Simulation summary

| formula | system | theory | remark | result |
|---|---|---|---|---|
| Zn–Re pair (neutral atoms, isolated) | zero of energy at infinitely separated atoms, lowest electronic state obtained | scalar-relativistic PBE0 | not checked against measurements; lacks spin-orbit coupling, which matters here | V(r = 1 Å) 163.4 eV; V(r = 1.1 Å) 103.1 eV; V(r = 1.2 Å) 66.05 eV; V(r = 1.3 Å) 43.09 eV; V(r = 1.4 Å) 28.38 eV; V(r = 1.5 Å) 18.67 eV |
| Na–Fe pair (neutral atoms, isolated) | zero of energy at infinitely separated atoms, lowest electronic state obtained | scalar-relativistic MP2 | not checked against measurements | V(r = 1 Å) 51.71 eV; V(r = 1.1 Å) 32.89 eV; V(r = 1.2 Å) 21.13 eV; V(r = 1.3 Å) 14.10 eV; V(r = 1.4 Å) 9.213 eV; V(r = 1.5 Å) 6.065 eV |
| an isolated pair of neutral Co and Pt atoms | lowest electronic state found, relative to the separate atoms | scalar-relativistic PBE0 | not checked against measurements; lacks spin-orbit coupling, which matters here | V(r = 1.6 Å) 5.708 eV; V(r = 1.8 Å) 0.062 eV; V(r = 2 Å) -2.112 eV |
| Cl–Zr pair (neutral atoms, isolated) | zero of energy at infinitely separated atoms, lowest electronic state obtained | scalar-relativistic PBE0 | not checked against measurements | V(r = 2 Å) -3.745 eV |
| Ar–Br pair (neutral atoms, isolated) | zero of energy at infinitely separated atoms, lowest electronic state obtained | scalar-relativistic LDA | not checked against measurements | V(r = 3 Å) -0.157 eV |
| Hf–Bi pair (neutral atoms, isolated) | zero of energy at infinitely separated atoms, lowest electronic state obtained | scalar-relativistic LDA | not checked against measurements; lacks spin-orbit coupling, which matters here | V(r = 2 Å) 1.558 eV; V(r = 2.2 Å) -2.201 eV; V(r = 2.4 Å) -3.607 eV |
| Sb–Ir pair (neutral atoms, isolated) | zero of energy at infinitely separated atoms, lowest electronic state obtained | scalar-relativistic Hartree-Fock | not checked against measurements; lacks spin-orbit coupling, which matters here | V(r = 1.8 Å) 9.615 eV; V(r = 2 Å) 3.359 eV; V(r = 2.2 Å) 0.771 eV |
| Kr–Cs pair (neutral atoms, isolated) | zero of energy at infinitely separated atoms, lowest electronic state obtained | scalar-relativistic ωB97M-V | not checked against measurements | V(r = 0.3 Å) 11430.0 eV; V(r = 0.35 Å) 7804.6 eV; V(r = 0.4 Å) 5365.4 eV; V(r = 0.45 Å) 3813.5 eV; V(r = 0.5 Å) 2813.6 eV; V(r = 0.6 Å) 1644.2 eV |
| Rh–Cs pair (neutral atoms, isolated) | zero of energy at infinitely separated atoms, lowest electronic state obtained | scalar-relativistic r²SCAN | not checked against measurements | V(r = 0.8 Å) 680.0 eV; V(r = 0.9 Å) 432.3 eV; V(r = 1 Å) 272.9 eV; V(r = 1.1 Å) 171.3 eV; V(r = 1.2 Å) 107.3 eV; V(r = 1.3 Å) 67.14 eV |
| Ar–Pb pair (neutral atoms, isolated) | zero of energy at infinitely separated atoms, lowest electronic state obtained | scalar-relativistic CCSD(T) | not checked against measurements | V(r = 0.9 Å) 277.6 eV |
| an isolated pair of neutral Mg and Ir atoms | lowest electronic state found, relative to the separate atoms | scalar-relativistic LDA | not checked against measurements; lacks spin-orbit coupling, which matters here | V(r = 0.9 Å) 165.5 eV; V(r = 1 Å) 103.1 eV; V(r = 1.1 Å) 64.44 eV; V(r = 1.2 Å) 40.50 eV; V(r = 1.3 Å) 25.39 eV; V(r = 1.4 Å) 15.83 eV |
| Cl–Ca pair (neutral atoms, isolated) | zero of energy at infinitely separated atoms, lowest electronic state obtained | scalar-relativistic CCSD(T) | not checked against measurements | V(r = 1.8 Å) 0.806 eV; V(r = 2 Å) -2.298 eV |
| an isolated pair of neutral Ba and Hf atoms | lowest electronic state found, relative to the separate atoms | scalar-relativistic r²SCAN | not checked against measurements; lacks spin-orbit coupling, which matters here | V(r = 1.1 Å) 199.6 eV; V(r = 1.2 Å) 132.7 eV; V(r = 1.3 Å) 89.13 eV; V(r = 1.4 Å) 59.79 eV; V(r = 1.5 Å) 40.03 eV; V(r = 1.6 Å) 26.76 eV |
| an isolated pair of neutral Zn and Ta atoms | lowest electronic state found, relative to the separate atoms | scalar-relativistic Hartree-Fock | not checked against measurements | V(r = 0.35 Å) 7716.3 eV; V(r = 0.4 Å) 5195.1 eV; V(r = 0.45 Å) 3628.3 eV; V(r = 0.5 Å) 2603.1 eV; V(r = 0.6 Å) 1392.5 eV; V(r = 0.7 Å) 755.6 eV |
| Cu–Cs pair (neutral atoms, isolated) | zero of energy at infinitely separated atoms, lowest electronic state obtained | scalar-relativistic LDA | not checked against measurements | V(r = 0.8 Å) 438.1 eV; V(r = 0.9 Å) 262.5 eV; V(r = 1 Å) 159.6 eV; V(r = 1.1 Å) 99.26 eV; V(r = 1.2 Å) 62.95 eV; V(r = 1.3 Å) 40.30 eV |
| Kr–In pair (neutral atoms, isolated) | zero of energy at infinitely separated atoms, lowest electronic state obtained | scalar-relativistic LDA | not checked against measurements | V(r = 0.7 Å) 880.8 eV; V(r = 0.8 Å) 538.3 eV; V(r = 0.9 Å) 330.3 eV; V(r = 1 Å) 208.0 eV; V(r = 1.1 Å) 135.3 eV; V(r = 1.2 Å) 90.45 eV |
| Fe–Zr pair (neutral atoms, isolated) | zero of energy at infinitely separated atoms, lowest electronic state obtained | scalar-relativistic LDA | not checked against measurements | V(r = 1.2 Å) 25.44 eV; V(r = 1.3 Å) 10.95 eV; V(r = 1.4 Å) 2.395 eV; V(r = 1.5 Å) -2.429 eV; V(r = 1.6 Å) -4.949 eV; V(r = 1.8 Å) -6.406 eV |
| an isolated pair of neutral O and Ar atoms | lowest electronic state found, relative to the separate atoms | scalar-relativistic CCSD(T) | not checked against measurements | V(r = 2.4 Å) 0.214 eV; V(r = 2.6 Å) 0.081 eV; V(r = 2.8 Å) 0.023 eV |
| C–Ar pair (neutral atoms, isolated) | zero of energy at infinitely separated atoms, lowest electronic state obtained | scalar-relativistic MP2 | not checked against measurements | V(r = 1.4 Å) 4.326 eV; V(r = 1.5 Å) 2.957 eV; V(r = 1.6 Å) 2.072 eV; V(r = 1.8 Å) 1.056 eV; V(r = 2 Å) 0.529 eV; V(r = 2.2 Å) 0.242 eV |
| Ar–As pair (neutral atoms, isolated) | zero of energy at infinitely separated atoms, lowest electronic state obtained | scalar-relativistic Hartree-Fock | not checked against measurements | V(r = 0.5 Å) 1160.5 eV; V(r = 0.6 Å) 635.9 eV; V(r = 0.7 Å) 381.2 eV; V(r = 0.8 Å) 246.4 eV; V(r = 0.9 Å) 166.0 eV; V(r = 1 Å) 113.1 eV |
| an isolated pair of neutral Cl and Ta atoms | lowest electronic state found, relative to the separate atoms | scalar-relativistic CCSD(T) | not checked against measurements; lacks spin-orbit coupling, which matters here | V(r = 1 Å) 130.5 eV; V(r = 1.1 Å) 84.60 eV; V(r = 1.2 Å) 54.36 eV; V(r = 1.3 Å) 34.02 eV; V(r = 1.4 Å) 20.66 eV; V(r = 1.5 Å) 11.68 eV |
| an isolated pair of neutral Ba and Os atoms | lowest electronic state found, relative to the separate atoms | scalar-relativistic Hartree-Fock | not checked against measurements | V(r = 0.4 Å) 8886.5 eV; V(r = 0.45 Å) 6183.1 eV; V(r = 0.5 Å) 4459.7 eV; V(r = 0.6 Å) 2476.1 eV; V(r = 0.7 Å) 1431.6 eV; V(r = 0.8 Å) 856.8 eV |
| Na–Mg pair (neutral atoms, isolated) | zero of energy at infinitely separated atoms, lowest electronic state obtained | scalar-relativistic r²SCAN | not checked against measurements | V(r = 1.4 Å) 8.570 eV; V(r = 1.5 Å) 6.602 eV; V(r = 1.6 Å) 5.215 eV; V(r = 1.8 Å) 3.365 eV; V(r = 2 Å) 2.073 eV; V(r = 2.2 Å) 1.173 eV |
| C–Mg pair (neutral atoms, isolated) | zero of energy at infinitely separated atoms, lowest electronic state obtained | scalar-relativistic ωB97M-V | not checked against measurements | V(r = 0.3 Å) 807.8 eV; V(r = 0.35 Å) 570.5 eV; V(r = 0.4 Å) 408.9 eV; V(r = 0.45 Å) 297.6 eV; V(r = 0.5 Å) 219.8 eV; V(r = 0.6 Å) 125.9 eV |